First-principles data

Compound & Case & Functional & Remark & Isotropic part of the ²⁹Si hyperfine tensor [MHz] & Anisotropic HF interaction constant b for ²⁹Si (defined by A∥ = a + 2b) [MHz] \\
\hline
diamond cubic silicon & Rh on a lattice site (Rh$_{\mathrm{Si}}$), charge 0, spin 1/2, about C3v symmetry, nucleus: Si with 4 Si at 2.35 to 2.36 Å, 7.79 Å from the atom with the most spin, mean of 3 alike & PBEsol on HSE06 geometries & sensitive to the k-mesh; the isotropic part lacks core polarization & -16.7 & -1.76 \\